Calculated properties

MgPd8 in I4/mmm, tetragonal was studied in HSE06, where its average DOS within approximately ±0.2 eV of the Fermi level equals 0.886 states/eV per atom.
BaY2S3 in P-3m1, trigonal was studied in HSE06, where its average DOS within approximately ±0.2 eV of the Fermi level equals 0.327 states/eV per atom.
Within PBEsol, a (110)-oriented surface of TaMn2Ge in Fm-3m, cubic (6.2 Å film) is found to have an average DOS within approximately ±0.2 eV of the Fermi level of 0.759 states/eV per atom, a degree of spin polarisation around EF of -23.56 % and a maximum local spin moment of 2.093 μ_B.
LaRh2CoGa4 in R-3m was studied in r²SCAN, where its average DOS within approximately ±0.2 eV of the Fermi level equals 0.389 states/eV per atom.
The (100) surface of LaCuAlSi2 in I-4m2 (6.1 Å film) was studied in r2SCAN+SOC, where its average DOS within approximately ±0.2 eV of the Fermi level equals 0.533 states/eV per atom.
A (110)-oriented surface of AgCu5 in P4/mmm, tetragonal (3.7 Å film) was studied in r²SCAN, where its average DOS within approximately ±0.2 eV of the Fermi level equals 0.291 states/eV per atom.
Within r²SCAN, SrMg2Zn2In2 in R-3m, rhombohedral is found to have an average DOS within approximately ±0.2 eV of the Fermi level of 0.266 states/eV per atom.
Within r2SCAN+D3(BJ), a (111)-oriented surface of bcc elemental sodium (9.6 Å film) is found to have an average DOS within approximately ±0.2 eV of the Fermi level of 0.529 states/eV per atom.
Within SOGGA, a (100)-oriented surface of HfTi2N2 in Immm, orthorhombic (9.3 Å film) is found to have an average DOS within approximately ±0.2 eV of the Fermi level of 0.654 states/eV per atom.
Within LDA, Hf5Ru4Ni in P4/mmm, tetragonal is found to have an average DOS within approximately ±0.2 eV of the Fermi level of 0.615 states/eV per atom.
A (100)-oriented surface of BaCuSi in P4/nmm, tetragonal (10.4 Å film) was studied in HSE06, where its average DOS within approximately ±0.2 eV of the Fermi level equals 0.300 states/eV per atom.
A (311)-oriented surface of Cu3Au-type MgPt3 (10.6 Å film) was studied in HSE06, where its average DOS within approximately ±0.2 eV of the Fermi level equals 0.554 states/eV per atom.
The (001) surface of Rh4InSe8 in F-43m (10.5 Å film) was studied in HSE06, where its average DOS within approximately ±0.2 eV of the Fermi level equals 0.332 states/eV per atom.
CrIr2Rh in Ama2, orthorhombic was studied in r2SCAN+rVV10, where its average DOS within approximately ±0.2 eV of the Fermi level equals 0.892 states/eV per atom, its degree of spin polarisation around EF equals 25.30 % and its maximum local spin moment equals 2.449 μ_B.
Within r²SCAN, a (110)-oriented film of Sc4Ru3Si (about 9 Å thick (on the ordered crystal's own axes), with Ni for the outermost Ru) is found to have an average DOS within approximately ±0.2 eV of the Fermi level of 0.589 states/eV per atom.
Within PBEsol, the (100) surface of Zr2Zn3 in P4/mbm (6.5 Å film) is found to have an average DOS within approximately ±0.2 eV of the Fermi level of 0.744 states/eV per atom.
Within LDA, the (100) surface of CeCu2Si2 in I4/mmm (4.0 Å film) is found to have an average DOS within approximately ±0.2 eV of the Fermi level of 3.484 states/eV per atom.
A (110)-oriented surface of Y5Bi4S in I4/m, tetragonal (6.8 Å film) was studied in r²SCAN, where its average DOS within approximately ±0.2 eV of the Fermi level equals 0.427 states/eV per atom.
Within GAM, a (110)-oriented surface of CaLaYAg in P4mm, tetragonal (12.8 Å film) is found to have an average DOS within approximately ±0.2 eV of the Fermi level of 1.380 states/eV per atom.
Within r2SCAN+SOC, Ca3Pd4Bi2 in C2/m, monoclinic is found to have an average DOS within approximately ±0.2 eV of the Fermi level of 0.318 states/eV per atom.
A (001)-oriented surface of Pd2Ge3 in Pnma, orthorhombic (12.6 Å film) was studied in optB88-vdW, where its average DOS within approximately ±0.2 eV of the Fermi level equals 0.340 states/eV per atom.
Within r²SCAN, a (100)-oriented surface of NiCu5 in C2/m, monoclinic (11.3 Å film) is found to have an average DOS within approximately ±0.2 eV of the Fermi level of 0.434 states/eV per atom.
SrMgZnGa2 in I-4m2, tetragonal was studied in LDA, where its average DOS within approximately ±0.2 eV of the Fermi level equals 0.405 states/eV per atom.
Within LDA, a (110)-oriented surface of HfIrCuAl in F-43m, cubic (11.0 Å film) is found to have an average DOS within approximately ±0.2 eV of the Fermi level of 0.530 states/eV per atom.
Within HSE06, a (110)-oriented surface of TiTaMoAl in P4mm, tetragonal (4.6 Å film) is found to have an average DOS within approximately ±0.2 eV of the Fermi level of 0.604 states/eV per atom.
Within PBEsol, the (11-20) surface of Zr2Pd3NiAl2 in P3m1 (8.4 Å film) is found to have an average DOS within approximately ±0.2 eV of the Fermi level of 0.691 states/eV per atom.
Within PBEsol, the (110) surface of TiFeCuAl in F-43m (8.3 Å film) (remark: doubtful) is found to have an average DOS within approximately ±0.2 eV of the Fermi level of 0.754 states/eV per atom, a degree of spin polarisation around EF of -8.18 % and a maximum local spin moment of 1.065 μ_B.
Within PBEsol, ZrGaSe in P4/nmm is found to have an average DOS within approximately ±0.2 eV of the Fermi level of 0.503 states/eV per atom.
A (100)-oriented surface of NpAsS in P4/nmm, tetragonal (9.5 Å film) was studied in SOGGA, where its average DOS within approximately ±0.2 eV of the Fermi level equals 1.857 states/eV per atom, its degree of spin polarisation around EF equals 94.42 % and its maximum local spin moment equals 3.713 μ_B.
Within PBEsol, a (010)-oriented film of LaIrAl (about 8 Å thick (on the ordered crystal's own axes)) is found to have an average DOS within approximately ±0.2 eV of the Fermi level of 0.706 states/eV per atom.
The (100) surface of CaRhCoP2 in I-4m2 (3.9 Å film) was studied in optPBE-vdW, where its average DOS within approximately ±0.2 eV of the Fermi level equals 0.723 states/eV per atom and its maximum local spin moment equals 0.000 μ_B.
A (0001)-oriented surface of Pd3In in P63/mmc, hexagonal (11.3 Å film) was studied in r²SCAN (remark: doubtful), where its average DOS within approximately ±0.2 eV of the Fermi level equals 0.677 states/eV per atom.